DFT results

| crystal | symmetry | case | functional | remark | result | measured |
|---|---|---|---|---|---|---|
| h-MgO(11-20) surface | - | 5.3 Å thick layer | LDA | doubtful: it includes the strain energy of another functional's geometry | surface energy γ 1.50 J/m^2 | MgO (phase not stated): surface energy 1.2 J/m² (single crystal, effective cleavage initiation energy, approximate mean, precracked and tested at 77 K, double-cantilever beam cleavage) |
| RuNiAl4 | R-3m | copper substitutional on ruthenium (Cu(Ru)), site fraction 1/4 | AM05 | - | density of states within about 0.4 eV of the Fermi energy 0.457 states/eV per atom | - |
| Zr2Ga(101) surface | I4/mcm | 6.3 Å thick layer | r2SCAN | - | density of states within about 0.2 eV of the Fermi energy 0.903 states/eV per atom | - |
| HfTiO4(100) surface | P2_1 | 14.8 Å thick layer | MACE-MPA-0 (machine-learned potential) | - | surface energy γ 1.13 J/m^2 | - |